{"compound": "periclase (MgO)", "system": "Sc_Mg–Ti_Mg, in its lowest form at each charge", "method": "DD-r²SCAN", "remark": "not checked against measurements", "(+1/0) level relative to the valence band maximum [eV]": 6.97, "pressure coefficient of the (+1/0) transition level relative to the valence band maximum [meV/GPa]": 6, "pressure derivative of the (+1/0) level depth below the conduction-band minimum [meV/GPa]": 59}
{"compound": "product complex of the gas-phase ligand exchange Ti(CH3CH(CH3)O)4 + Al(CH3)3 → Ti(CH3CH(CH3)O)3(CH3) + Al(CH3CH(CH3)O)(CH3)2", "system": "singlet", "method": "PW6B95-D3(BJ)//ωB97X-D3(BJ)", "remark": "not checked against measurements", "H − H(separated reactants) at 298 K [kJ/mol]": -172.6}
{"compound": "monoclinic ZrO2", "system": "Co_Zr center, charge -2, spin 3/2, about C1 symmetry, nucleus: O with 2 Zr at 1.97 to 2.09 Å and 1 Co at 2.06 Å, 2.06 Å from the atom with the most spin", "method": "r²SCAN on HSE06 geometries", "¹⁷O CQ [MHz]": 0.57, "N↑ − N↓ in the atom's Voronoi cell [electrons]": 0.051}
{"compound": "borophosphosilicate glass with three B and two P to 14 Si (modelled as Si28B6P4O75)", "system": "reaction P-O + H2S → P-SH + H-O of one molecule with one P-O bond, at one 1.57 Å bond picked as typical, with the attacked P bonded to 4 O, and the leaving O to 1 P and 1 Si at an angle of 123° to the bond", "method": "rev-vdW-DF2 on r²SCAN+rVV10 geometries", "remark": "not checked against measurements; the glass is a bond-switching model", "ΔE(free molecule + empty glass → pre-reaction complex) [eV]": -0.28}
{"compound": "short-circuited Ir/o-Hf0.5Zr0.5O2/Ir heterostructure (polar Pca2_1 phase, all layers (111)-oriented)", "system": "6 cation planes thick, ordered alloy, fcc Ir strained to fit the film, abrupt single-domain model, polarization counted from cubic fluorite, with 1/2 O removed and 1/2 N added for each outermost cation at its top interface", "method": "TASK on r²SCAN+rVV10 geometries", "remark": "not checked against measurements; such voltages were far off in lab checks, mostly with the wrong sign", "built-in voltage Vbi (top minus bottom electron barrier, D = 0) [V]": -0.38}
{"compound": "the reaction Ru(CH2CHCHCH2)(PhEt)* → Ru(PhEt)* + CH2CHCHCH2* on Ru(10-15) precovered with 5.9 O per nm²", "system": "1.69 nm² cell, PhEt: ethylbenzene", "method": "harmonic transition-state theory on optB88-vdW//rev-vdW-DF2", "remark": "the same calculation in rev-vdW-DF2 missed its lab check on clean surfaces' barriers; the layer rearranges into a higher form than its reference, and a lower one may exist; the search may have missed a lower arrangement of the layer; may be too fast, as any rise to the separated fragments isn't counted", "log10 kf(200 °C) in s⁻¹": 12.5, "log10 kf(300 °C) in s⁻¹": 12.6, "log10 kf(400 °C) in s⁻¹": 12.7, "log10(reaction probability per collision from the gas) at 300 °C, site blocking by the layer ignored": 0.0}
{"compound": "bare, unpassivated (111) Cu2O", "system": "Cl atom (bonded to Cu of the surface) of reacted SiH2Cl2 (split into ClH2Si (on Cu and O) and Cl (on Cu)), coverage 0.81 per nm²", "method": "PBEsol ΔSCF on r²SCAN+rVV10 geometries", "remark": "its lab check passed, but had no case like this; another termination may be more stable; the surface is metastable, as it has a lower form; includes a rearrangement of the slab; other products may be lower", "Cl 2p3/2 core-level binding energy (CLBE, from the surface's pre-adsorption vacuum level, aligned to one measured peak) [eV]": 203.44}
{"compound": "amorphous In-Ga-Zn oxide (In:Ga:Zn = 2:1:3)", "system": "Ga atom (bonded to 4 O; 3.69 Å from the defect) at an O vacancy (charge +2; the missing O was bonded to 2 In and 2 Zn; nearest metals Zn at 2.1 Å, In at 2.3 Å, In at 2.3 Å, Zn at 2.4 Å and Zn at 3.5 Å)", "method": "DFT-r2SCAN", "remark": "such values missed their lab check; a learned potential made the glass; the sign means little, as η is near 1", "⁷¹Ga C_Q [MHz]": 11.4, "asymmetry parameter of the nuclear quadrupole interaction": 0.93}
{"compound": "2H-phase MoSe2 (P63/mmc) with 6.25% substitution of Sb for Se (dopant density 2.0×10²¹ cm⁻³)", "system": "bulk layered crystal, periodic array of neutral dopants, at the undoped r2SCAN+rVV10 lattice, no spin-orbit coupling", "method": "TASK on r²SCAN+rVV10 geometries", "remark": "not checked against measurements", "CBM weight on Sb [%]": 1.9, "exchange splitting of the conduction band minimum (minority minus majority spin) [eV]": 0.048}
{"compound": "bond-breaking step that turns adsorbed CH3C(CH2)NH into adsorbed CH2C(CH2)NH plus hydrogen adatom on Hf/N-terminated HfN(100)", "method": "RPBE//rev-vdW-DF2", "remark": "not checked against measurements", "ΔEr (each adsorbed species calculated separately) [eV]": 0.00}
{"compound": "m-HfO2(001) between two TaN(001) contacts", "system": "Ta atom (bonded to 5 N at 2.08 to 2.75 Å and 1 Cl at 2.48 Å; bonded to the added Cl; in the electrode's outer plane) at Cl on O's site (2.2 Å into the monoclinic HfO2(001) from the electrode's outer plane) in a stack", "method": "PBEsol ΔSCF on r²SCAN geometries", "remark": "atoms' shifts narrowly missed their lab check; one small model of the interface; the stack has a lower, rebuilt form", "ΔBE (Ta 4f, same atom, with defect minus without) [eV]": -0.12, "Ta 4f initial-state shift referenced to the same atom without the defect [eV]": -0.12, "Ta 4f chemical shift due to final-state effects, relative to the same atom in the defect-free system [eV]": 0.00}
{"compound": "HfSiO4", "space_group": "I41/amd", "system": "Cu on Hf's site, charge -1, spin 1, about C2v symmetry, nucleus: Cu with 6 O at 1.99 to 2.18 Å, part of the defect and with the most spin", "method": "DD-PBE0 on HSE06 geometries", "remark": "transition-metal guests' couplings missed their lab check; the orbital term is left out, and may be large", "anisotropic part (A∥ − A_iso)/2 of the ⁶³Cu hyperfine interaction [MHz]": 27.5}
{"compound": "bare α-quartz SiO2(0001), closed by siloxane bridges", "system": "one impact of a neutral 25 eV Kr atom, incident along the normal, aimed at a point 0.1 Å from the highest Si atom, on a line that passes 1.57 Å from O at the top and 1.51 Å from O 0.1 Å below the top, slab at 0 K, depths below the host's highest atom, negative above it", "method": "r²SCAN molecular dynamics", "remark": "one trajectory, not a mean", "rise in potential energy 106.8 fs into the simulation [eV]": 14.09, "rise in potential energy 147.7 fs into the simulation [eV]": 13.28, "rise in potential energy 187.7 fs into the simulation [eV]": 11.17, "rise in potential energy 523 fs into the simulation [eV]": 4.86}
{"compound": "SiH3Cl* → SiH2Cl* + H* on Si-terminated RhSi(011) (MnP type, b < a < c) with 10.1 F nm⁻² preadsorbed", "system": "1.58 nm² cell", "method": "RPBE//rev-vdW-DF2", "remark": "the layer has a lower arrangement that the search missed; the saddle has no imaginary mode on a rigid slab; the surface itself rearranges; counts from the reactant's rearranged layer; may include a further rebuilding of the surface; any barrier to entering the layer is left out; the saddle is mainly another motion than the bond's breaking", "transition-state energy referenced to the vapor-phase reactant [eV]": 0.59}
{"compound": "initially bare Al(110), then modified (added O: 1.1 per nm²)", "system": "recoil ejection of Al from the surface, kick along the outward normal to the Al atom, which has 6 Al-Al and 1 Al-O bonds to the surface and lies 0.43 Å below the highest atom, 0.90 nm² cell at 0 K", "method": "r²SCAN molecular dynamics", "remark": "this method missed its lab check on differences between elements' cohesive energies; from the kinematics of one elastic head-on hit from behind, so not a sputtering threshold", "E_min for He ions to deliver the threshold recoil [eV]": 11.9, "E_min for Ne ions to deliver the threshold recoil [eV]": 5.49, "E_min for Ar ions to deliver the threshold recoil [eV]": 5.58, "E_min for Kr ions to deliver the threshold recoil [eV]": 7.29, "E_min for Xe ions to deliver the threshold recoil [eV]": 9.50, "threshold electron energy for knock-on ejection [keV]": 62.3}
{"compound": "clean GaAs(001) β2(2×4)", "system": "reaction Si2H6(g) → SiH3* + SiH3* (dissociative adsorption) at the two atoms of one dimer (bare As and bare As), the dimer is a top one, 2.55 nm² cell", "method": "HSE06-D3(BJ)//r²SCAN+rVV10", "remark": "r2SCAN+rVV10 missed its lab check on barriers", "Ea from the adsorbed state [eV]": 2.15, "saddle-point energy relative to the separated reactants [eV]": 1.42, "activation energy for the back reaction [eV]": 0.77, "overall reaction barrier, maximum energy rise from any state to a subsequent state [eV]": 2.15}